| formula | symmetry | case | functional | remark | result |
|---|---|---|---|---|---|
| monoclinic zirconia | P21/c, monoclinic | iron substitutional on zirconium, total magnetization (μB): 4 for q = 0, 5 for q = -1 | HSE | the spin is unsure; such barriers missed their lab check, and real ones can be far lower | classical barrier for electron capture at charge state 0 (configuration-coordinate diagram) 1.67 eV |
| wurtzite-type Al0.67Sc0.33N(0001) capacitor with Ti-terminated TiN(111) electrodes at zero bias | - | 8 cation planes thick, ordered alloy with zigzag chains of the rarer cation, rock-salt TiN strained to fit the film, abrupt single-domain model, polarized from bottom to top, with one added H atom in the layer of cation plane 6 from the bottom, one per 55 Å², neutral cell | r²SCAN+rVV10 | not checked against measurements; the electrode is strained by up to 5.6% | formation energy of the added H, relative to H2 at 0 K, uncorrected 1.20 eV; number of electrons donated by the defect to the bottom electrode's own atoms (Bader analysis) 0.16; Bader electron transfer ΔN (defect → top-electrode atoms) -0.01; Bader charge of the added H 0.36 e |
| W | Im-3m | solute Mo on the (110) surface, unreconstructed, with the step along [1-11], on the vicinal (5 4 -1) surface with terraces 11.6 Å wide, one Mo per 8.2 Å of step, with Mo in place of a top-layer W atom at the step's foot | r²SCAN+rVV10 on rescaled PBEsol geometries | - | local magnetic moment on Mo 0.0 Bohr magnetons |
| reaction Ru(MeCp)2* → Ru(cyclo[C(CH2)CHCHCHCH])(MeCp)* + H* on Ru(0001) precovered with 7.5 O per nm² | - | surface cell area 1.59 nm² | RPBE//rev-vdW-DF2 | the barrier may be too high, as the path starts above the reactants' lowest state; any barrier to entering the layer is left out | apparent activation energy relative to the gas-phase reactant 1.64 eV |
| wurtzite aluminum nitride | P63mc, hexagonal | vacancy–silicon defect pair (Vac_{N}–Si_{Al}), charge -1, spin 1/2, about Cs symmetry, nucleus: Al with 3 N at 1.93 to 1.95 Å, 2.71 Å from the atom with the most spin, mean of 2 alike | HSE | the isotropic part lacks core polarization | a_iso(²⁷Al) 314 MHz; b(²⁷Al) = (A∥ − A_iso)/2 18.8 MHz |
| bixbyite yttrium oxide | - | vacancy–nitrogen defect pair (Vac_{Y}–N_{O}), charge +2, on the Y site with 6 O at 2.25 to 2.33 Å, atom: Y with 5 O at 2.17 to 2.28 Å, 2.4 Å from the defect | PBEsol ΔSCF on r²SCAN geometries | such values missed their lab check, which had only other elements | Y 3d BE shift referenced to the same crystallographic site in the pristine host 0.73 eV; Y 3d core-level shift with respect to the site-averaged pristine bulk value 0.71 eV |
| the aqueous cleavage of the Si-H bond of Si(SiH3)3-H (a cluster model of silicon) by OH⁻ | - | 2 further explicit waters, etchant at 1 mol/L, associative path | PBE0-D3(BJ)/SMD//B3LYP-D4 | this method missed its lab check; the change with temperature is unreliable | log10 of the Eyring rate constant per bond (s⁻¹) at 80 °C and 1 M etchant 2.3 |
| Al(CH3CH(CH2)CH3)3(ads) on RuAl(100) (Al termination) | - | - | r²SCAN+rVV10//rev-vdW-DF2 | the same calculation in rev-vdW-DF2 missed its lab check on binding energies | G_ads (harmonic), 10 Pa, 200 °C -0.32 eV; G_ads (harmonic), 10 Pa, 300 °C -0.01 eV; G_ads (harmonic), 10 Pa, 400 °C 0.30 eV |
| F on O's site in amorphous InGaZnO4 (cooled at 3 K/ps) | - | at an O site originally bonded to Zn at 2.02 Å, In at 2.07 Å, Zn at 2.10 Å, In at 2.12 Å | DD-PBE0 | a learned potential made the glass; not checked against measurements; one site in one model; one of its charges may have a lower form; the ion has left its site, so it's more like an interstitial near a neutral vacancy; includes a lasting rearrangement of the glass | (+/−) level's depth below the conduction band minimum -0.41 eV |
| the gas-phase protolysis InF3 + CH3SH → In(CH3S)F2 + HF | - | - | ωB97M-V//ωB97X-D3(BJ) | - | reaction enthalpy ΔHr (298 K) -44.2 kJ mol⁻¹; reaction free energy ΔG at 100 °C and 1 bar -40.1 kJ mol⁻¹; reaction free energy ΔG at 200 °C and 1 bar -38.4 kJ mol⁻¹; reaction free energy ΔG at 300 °C and 1 bar -36.7 kJ mol⁻¹; reaction free energy ΔG at 400 °C and 1 bar -35.0 kJ mol⁻¹ |
| Ge(111) with a single hydrogen atom chemisorbed on each first-layer germanium atom | - | etch step (*Ge)3GeH + Br(g) → (*Ge)3Ge• + HBr(g) (Br• taking H), 1.25 nm² surface cell | HSE06-D3(BJ)//r²SCAN+rVV10 with a CCSD(T) cluster correction | this method missed its lab check on barriers; no saddle was found; semilocal DFT tends to lower or remove radicals' barriers | overall reaction barrier, taken as the greatest climb from any state to a later one on the energy profile including desorption 0.15 eV |
| platinum silicide (PtSi) | Pnma, orthorhombic | freestanding NW (wire axis ∥ [100], D = 0.98 nm), Pt14Si14 per period, 28 atoms in total | r²SCAN | partly reconstructed from the ideal cut | density of states at the Fermi level 0.231 states/(eV atom) |